Computed values

With SevenNet-l3i5+D3(BJ) (machine-learned potential), we obtain for zinc-blende CdS in F-43m an energy relative to the wurtzite structure of -4.95 meV/atom.
Calculations on InN in P-6m2 (started as WC type) with PET-OMat-S (machine-learned potential) (remark: doubtful: it includes the strain energy of another functional's geometry) yield an energy relative to the wurtzite structure of 548.9 meV/atom.
With GFN1-xTB (tight binding), we obtain for rock-salt AlP in Fm3̄m an energy relative to the wurtzite structure of 179.3 meV/atom.
With MACE-MPA-0 (machine-learned potential), we obtain for AlN in P63/mmc (started as P63/mmc) an energy relative to the wurtzite structure of 685.3 meV/atom.
Calculations on B8 AlAs with PET-OMAD-S (machine-learned potential) yield an energy relative to the wurtzite structure of 166.6 meV/atom.
Calculations on GaP in P6̄m2 with r2SCAN (remark: doubtful: it includes the strain energy of another functional's geometry) yield an energy relative to the wurtzite structure of 661.2 meV/atom.
Calculations on BN in F4̄3m with LDA (remark: doubtful: it includes the strain energy of another functional's geometry) yield an energy relative to the wurtzite structure of -18.01 meV/atom.
Calculations on GaN in P6₃/mmc with GFN1-xTB (tight binding) yield an energy relative to the wurtzite structure of 430.2 meV/atom.
Calculations on NiAs-type BeTe with WC (remark: doubtful: it includes the strain energy of another functional's geometry) yield an energy relative to the wurtzite structure of 431.3 meV/atom.
With MS2, we obtain for zinc-blende InP in F4̄3m an energy relative to the wurtzite structure of -5.31 meV/atom.
With PBEsol, we obtain for GaSb-I an energy relative to the wurtzite structure of -11.60 meV/atom.
Calculations on ZnO in P6₃/mmc with LDA yield an energy relative to the wurtzite structure of 369.8 meV/atom.
Calculations on B8 MgTe with PBE+D3(BJ) yield an energy relative to the wurtzite structure of -52.50 meV/atom.
With LDA, we obtain for zinc-blende Si₀.₅Ge₀.₅ an energy relative to the wurtzite structure of -11.93 meV/atom.